Computed values

* Y₃Pd₂₀Si₆ [No. 225]: r²SCAN highest vibration at Γ, without the longitudinal shift 374 cm⁻¹, lowest optical vibration 51 cm⁻¹, frequency of Y in step with its own copies 133 cm⁻¹